Calculated properties

hybrid DFT (HSE06) predicts that NaAlS2 [P-4m2, #115] has a computed E_g of 3.58 eV. hybrid DFT (HSE06) gives BiMg2O2(AsO4) [Pnma] a computed E_g of 4.80 eV. r2SCAN+rVV10 predicts that CaPb2S3 [C2/m] has a computed E_g of 1.78 eV. DFT (r2SCAN) predicts that ScSiS3 [R-3, #148] has a computed E_g of 1.45 eV. DFT (r2SCAN) gives Ba4Sc3TcO12 [Cmmm, #65] a computed E_g of 0.81 eV. hybrid DFT (HSE06) gives Ge2Si13 [P21/m, #11] a computed E_g of 1.16 eV. hybrid DFT (HSE06) gives BaBiInS4 [Pnma, #62] a computed E_g of 2.25 eV. hybrid DFT (HSE06) predicts that Hg4Ge23 [Pm-3n] has a computed E_g of 1.04 eV. hybrid DFT (HSE06) predicts that LiHfPtGa [F-43m, #216] has a computed E_g of 1.82 eV. hybrid DFT (HSE06) predicts that BaGaSbO [P63mc] has a computed E_g of 1.66 eV. r2SCANh gives Lu7GeNb7WO32 [P1] a computed E_g of 2.89 eV. hybrid DFT (HSE06) gives yttrium oxytungstate (Y2WO6) [P212121, #19] a computed E_g of 5.09 eV. hybrid DFT (HSE06) gives GeSi7C8 [P3m1, #156] a computed E_g of 3.17 eV. hybrid DFT (HSE06) predicts that Na4BeGaGe4O12(OH) [P1, #1] has a computed E_g of 4.89 eV. hybrid DFT (HSE06) gives Rb2PtTeO5 [P21/m] a computed E_g of 2.89 eV. DFT (r2SCAN) gives Ag2SO2 [P213, #198] a computed E_g of 1.07 eV. Experimentally, YOsIr (phase not stated) has a band gap of 0 eV (a metal, no gap). DFT (r2SCAN) predicts that YOsIr [Amm2] has a computed E_g of 0.00 eV. hybrid DFT (HSE06) predicts that Sc6WN8 [Fm-3m] has a computed E_g of 1.35 eV. G0W0 with spin-orbit coupling gives BaLu2Te4 [R-3m] a computed E_g of 1.52 eV. In experiments on PbO (tetragonal, P4/nmm), the band gap is 1.9 eV (indirect). DFT (r2SCAN) predicts that lead(II) oxide (PbO) [P213, #198] has a computed E_g of 2.69 eV. As measured, NaInS2 (R-3m) has a band gap of 2.3 eV. evGW0 gives NaInS2 [R-3m, #166] a computed E_g of 3.44 eV. hybrid DFT (HSE06) predicts that MgGaAlO4 [Imma, #74] has a computed E_g of 5.81 eV. hybrid DFT (HSE06) gives CaB3N4H [P21/c] a computed E_g of 4.59 eV. r2SCAN+rVV10 gives GaSiSe [R-3m, #166] a computed E_g of 1.15 eV. hybrid DFT (HSE06) gives RbLiScHfO3N [Pmma, #51] a computed E_g of 3.79 eV. hybrid DFT (HSE06) gives GdIn11Ge6Te36 [P1, #1] a computed E_g of 1.19 eV. r2SCANh predicts that SrZn7Sc16O32 [P-43m] has a computed E_g of 4.92 eV. hybrid DFT (HSE06) gives FeSi22O44(AsO4) [P1, #1] a computed E_g of 4.83 eV. hybrid DFT (HSE06) predicts that thallium(I) orthovanadate (Tl3VO4) [P63, #173] has a computed E_g of 3.31 eV. DFT (r2SCAN) gives Mn2Co3Pt7 [P-3m1, #164] a computed E_g of 0.00 eV. hybrid DFT (HSE06) predicts that Ba5Ru8O24(O2)2 [C2/m, #12] has a computed E_g of 1.93 eV. HSEsol predicts that KBaScMoO6 [F-43m, #216] has a computed E_g of 3.06 eV.